First-principles data

## TiGeCSi (11-20) surface (P3m1), thickness t = 3.6 Å
PBEsol results
surface energy: 1.2 J m⁻²

## YAlSi (100) surface (Cmcm), thickness t = 8.0 Å
r2SCAN results
work function Φ: 3.5 eV

## Zn2SeTe (R3m)
PBEsol results
a-axis lattice constant: 4.142 angstrom
unit-cell edge length c: 20.28 angstrom
theoretical density: 5.578 g cm⁻³
mean nearest-neighbour distance: 2.487 angstrom
minimum atomic pair distance r_min: 2.433 angstrom

## Ti2VN3 (001) surface (I4/mmm), thickness t = 6.3 Å
PET-OMat-S (machine-learned potential) results
surface energy: 0.9 J m⁻²

## NiAgAl3 (P3m1)
WC results
density of states within about 0.4 eV of the Fermi energy: 0.219 states/eV per atom

## rhombohedral Bi (11-20) surface, thickness t = 13.7 Å
PBE results
surface energy: 0.4 J m⁻²
experiment: Bi (phase not stated): mean surface energy 0.55 J/m² (523 K, approximate value)

## Sr2HfTiO6 (100) surface (I4/m), thickness t = 11.2 Å
PBE+U results
EA: 2.7 eV

## NbMoN2 (P-6m2), C substituting for N (next to 3 Mo and 3 Nb), 25% C
revPBE results
density of states within about 0.4 eV of the Fermi energy: 0.289 states/eV per atom

## PbZnSSe (P3m1), (11-20) surface, 3.9 Å film
LDA results
remark: doubtful: the cells may differ in a second way, such as a distortion that only some of them made, so their differences needn't come from the stated change
EA: 3.0 eV

## HfAl (11-20) surface (P-6m2), thickness t = 6.1 Å
PBEsol results
density of states within about 0.2 eV of the Fermi energy: 0.512 states/eV per atom

## HfZrTiN3 (Imm2)
revPBE results
remark: doubtful: it includes the strain energy of another functional's geometry
formation energy from the elements: -1.6 eV atom⁻¹

## eitelite Na2MgC2O6
PBE results
a-axis lattice constant: 4.993 angstrom
unit-cell edge length c: 16.61 angstrom
theoretical density: 2.644 g cm⁻³
mean nearest-neighbour distance: 1.564 angstrom
mean interatomic distance between sodium and its 6 nearest neighbouring atoms: 2.497 angstrom
experiment: a = 4.942, c = 16.406 Å (eitelite), density 2.729 g/cm³ (288 K)

## GaAl2PAs2 (11-20) surface (P3m1), thickness t = 7.9 Å
GLLB-SC results
theoretical minimum vertical band gap: 2.493 eV

## rutile-type ZrO2 (100) surface (P4_2/mnm), thickness t = 9.8 Å
PBE results
mean nearest-neighbour distance: 2.020 angstrom
slab thickness between the outermost nuclei: 9.359 angstrom
minimum atomic pair distance r_min: 1.998 angstrom

## BiVC2 (P3m1), substitutional zirconium on the vanadium site (Zr_V) (5-fold site), doped with 25% zirconium
PBE+D3(BJ) results
a-axis lattice constant: 3.512 angstrom
unit-cell edge length c: 12.17 angstrom
mean distance between the dopant and its 5 nearest neighbours: 2.217 angstrom
relative variation of the volume per atom: 5.680 %

## Si3C (Imm2), B substituting for Si (site 3 of 3), 1 in 24
PET-OMat-S (machine-learned potential) results
substitution energy E_sub: 0.9 eV

## C49-TiSi2 (001) surface, thickness t = 3.6 Å
rVV10 results
remark: doubtful
density of states within about 0.2 eV of the Fermi energy: 0.719 states/eV per atom

## ZrGeO4 (100) surface (I-4m2), thickness t = 5.8 Å
PBE results
theoretical E_gap: 2.5 eV

## CoNiGeSi (P21), (100) surface, 13.7 Å film
PBEsol results
density of states within about 0.2 eV of the Fermi energy: 0.455 states/eV per atom

## TiTaAl4 (Amm2), neutral aluminum-site vacancy (VAl) (site 1 of 4), simulation box of 36 atoms
r2SCAN results
mean outward NN displacement Δr around the defect: -0.022 angstrom
largest displacement magnitude among host-lattice atoms: 0.084 angstrom

## NaLiC2 (Imm2), (100) surface, 4.1 Å film
HSE06@PBE results
theoretical minimum vertical band gap: 5.020 eV

## LuRuS2 (11-20) surface (R-3m), thickness t = 5.8 Å
PBE results
work function Φ: 3.9 eV

## Zn2NCl (010) surface (Pna2_1), thickness t = 3.6 Å
PBEsol results
mean nearest-neighbour distance: 1.929 angstrom
slab thickness between the outermost nuclei: 2.257 angstrom
minimum atomic pair distance r_min: 1.817 angstrom

## WC-type NbN (P-6m2), neutral niobium-site vacancy (VNb), 36-atom host supercell, Nb-rich regime
PBEsol results
formation energy E_f: 3.8 eV